Compound; Symmetry; Functional; Remark; Excess enthalpy over a mechanical mixture of P-6m2 Be3La2P4 and P-6m2 Be3La2As4 [meV atom⁻¹]
As3Be3La2P; Amm2, #38; AM05; doubtful: it includes the strain energy of another functional's geometry; -0.598